Calculated properties

r2SCAN predicts that substitutional indium neighboring an interstitial fluorine atom (In(Si)–F(i)) in diamond cubic silicon (Fd-3m, No. 227) (ground-state structure at each charge state q) has a P_min (q = 0), lowest principal value of the elastic dipole tensor Pij (P > 0 for expansion) of 10.5 eV, a middle principal value of the elastic dipole tensor Pij at q = 0 (positive = expands the crystal) of 11.9 eV and an elastic dipole tensor, max. principal value (q = 0, > 0 for expansion) of 19.8 eV.
HSE06 predicts that Ru on Hf's site in monoclinic HfO2 (P21/c) (in its lowest form at each charge) (remark: the supercell may bias an open shell's anisotropy; not checked against measurements) has a P_min (q = 0), lowest principal value of the elastic dipole tensor Pij (P > 0 for expansion) of -10.6 eV, a middle principal value of the elastic dipole tensor Pij at q = 0 (positive = expands the crystal) of -2.7 eV and an elastic dipole tensor, max. principal value (q = 0, > 0 for expansion) of 1.0 eV.
HSE06 predicts that Al on In's site in bixbyite In2O3 (Ia-3) (in its lowest form at each charge) (remark: not checked against measurements) has a P_min (q = 0), lowest principal value of the elastic dipole tensor Pij (P > 0 for expansion) of -13.4 eV, a middle principal value of the elastic dipole tensor Pij at q = 0 (positive = expands the crystal) of -13.4 eV and an elastic dipole tensor, max. principal value (q = 0, > 0 for expansion) of -11.0 eV.
HSE06 gives Au on Zr's site in monoclinic ZrO2 (P21/c) (in its lowest form at each charge) (remark: not checked against measurements) a lowest eigenvalue of the elastic dipole tensor in charge state -1, with the Fermi level at the VBM (positive for lattice expansion) of 0.5 eV, an intermediate principal value of the force dipole tensor (elastic dipole, positive for dilation of the crystal) in the -1 charge state, EF at the valence band top of 6.1 eV and a largest elastic dipole eigenvalue at charge -1, Fermi energy at the valence-band maximum (positive if the lattice expands) of 12.5 eV.
PBEsol predicts that an interstitial germanium atom (Ge(i)) in 3C-silicon carbide (lowest-energy state along the hop path) (remark: a rival form or path lies close; not checked against measurements) has a P_min (q = 0), lowest principal value of the elastic dipole tensor Pij (P > 0 for expansion) of 16.0 eV, a middle principal value of the elastic dipole tensor Pij at q = 0 (positive = expands the crystal) of 33.9 eV and an elastic dipole tensor, max. principal value (q = 0, > 0 for expansion) of 46.0 eV.
r2SCAN gives N on O's site next to a vacancy of O in cubic Sc2O3 (Ia-3) (in the lowest form on its migration path) (remark: a rival form or path lies close; not checked against measurements) a lowest eigenvalue of the elastic dipole tensor in charge state +1, with the Fermi level at the VBM (positive for lattice expansion) of 0.0 eV, an intermediate principal value of the force dipole tensor (elastic dipole, positive for dilation of the crystal) in the +1 charge state, EF at the valence band top of 6.1 eV and a largest elastic dipole eigenvalue at charge +1, Fermi energy at the valence-band maximum (positive if the lattice expands) of 6.9 eV.
HSE06 gives a selenium-for-oxygen substitution (SeO) in alpha-quartz silica (P3_221, No. 154) (ground-state structure at each charge state q) (remark: not checked against measurements) a P_min (q = 0), lowest principal value of the elastic dipole tensor Pij (P > 0 for expansion) of 1.7 eV, a middle principal value of the elastic dipole tensor Pij at q = 0 (positive = expands the crystal) of 4.4 eV and an elastic dipole tensor, max. principal value (q = 0, > 0 for expansion) of 12.0 eV.
r2SCAN predicts that an indium-for-copper substitution (InCu) in khatyrkite (copper dialuminide) (remark: not checked against measurements) has a lowest eigenvalue of the elastic dipole tensor (positive for lattice expansion) of 11.5 eV, a median of the three elastic dipole tensor eigenvalues (positive when the crystal tends to expand) of 11.5 eV and a maximum eigenvalue of the elastic dipole tensor Pij (positive = expansive) of 15.3 eV.
PBEsol predicts that Mo on Cu's site next to a vacancy of Cu in Cu (Fm-3m) (in the lowest form on its migration path) (remark: a rival form or path lies close; this method missed its lab check) has a lowest eigenvalue of the elastic dipole tensor (positive for lattice expansion) of 1.0 eV, a median of the three elastic dipole tensor eigenvalues (positive when the crystal tends to expand) of 1.0 eV and a maximum eigenvalue of the elastic dipole tensor Pij (positive = expansive) of 1.6 eV.
r2SCAN gives As on B's site next to interstitial H in cubic BAs (F-43m) (in its lowest form at each charge) (remark: not checked against measurements) a P_min (q = 0), lowest principal value of the elastic dipole tensor Pij (P > 0 for expansion) of 15.2 eV, a middle principal value of the elastic dipole tensor Pij at q = 0 (positive = expands the crystal) of 19.4 eV and an elastic dipole tensor, max. principal value (q = 0, > 0 for expansion) of 19.4 eV.
HSE06 gives a nickel-for-germanium substitution (NiGe) in tetragonal germania (ground-state structure at each charge state q) (remark: the supercell may bias an open shell's anisotropy; not checked against measurements) a lowest eigenvalue of the elastic dipole tensor in charge state -2, with the Fermi level at the VBM (positive for lattice expansion) of 6.0 eV, an intermediate principal value of the force dipole tensor (elastic dipole, positive for dilation of the crystal) in the -2 charge state, EF at the valence band top of 11.7 eV and a largest elastic dipole eigenvalue at charge -2, Fermi energy at the valence-band maximum (positive if the lattice expands) of 13.6 eV.
DD-r2SCAN predicts that a germanium-for-gallium substitution neighboring an interstitial fluorine atom (Ge(Ga)–F(i)) in wurtzite gallium nitride (P6_3mc, No. 186) (ground-state structure at each charge state q) (remark: the pair may not be bound; not checked against measurements) has a lowest eigenvalue of the elastic dipole tensor in charge state +2, with the Fermi level at the VBM (positive for lattice expansion) of 10.8 eV, an intermediate principal value of the force dipole tensor (elastic dipole, positive for dilation of the crystal) in the +2 charge state, EF at the valence band top of 13.3 eV and a largest elastic dipole eigenvalue at charge +2, Fermi energy at the valence-band maximum (positive if the lattice expands) of 20.2 eV.